Computed values

DFT-HSE06 run on tetragonal ScGeSe(100) surface (P4/nmm), 11.0 Å film finished: work function = 4.32 eV